DFT results

Task: estimate the DFT-PBEsol result for a titanium atom occupying a scandium lattice site (TiSc) in YScAl$_2$N$_4$ (yttrium scandium aluminum nitride) (space group P2/m, #10) (1 in 4) (remark: doubtful).
Answer: total spin magnetic moment of the cell 0.156 μ_B and maximum spin magnetic moment on a single atom 0.047 μ_B

Task: estimate the DFT-PBEsol result for N substituting for S (site 2 of 3) in a sheet of Sn5S6Se4 (1 in 12) (remark: doubtful: the cell isn't fully relaxed).
Answer: total spin magnetic moment of the cell 0.783 μ_B and maximum spin magnetic moment on a single atom 0.360 μ_B

Q: What does DFT (r2SCAN) give for a phosphorus atom occupying an oxygen lattice site (PO) (site 3 of 3) in Na$_2$TeO$_3$ (space group P2$_1$/c, #14) (1 in 24)?
A: The total spin magnetic moment of the cell is 1 μ_B and the maximum spin magnetic moment on a single atom is 0.478 μ_B.

Task: estimate the r²SCAN+rVV10 result for a neutral F vacancy (site 1 of 2) in NbS2F2 (space group P-1) (30-atom cell).
Answer: total spin magnetic moment of the cell 1 μ_B and maximum spin magnetic moment on a single atom 0.531 μ_B